C24H24O2S6 (P-1) by r²SCAN+SOC → r²SCAN bandgap including SOC 0.52 eV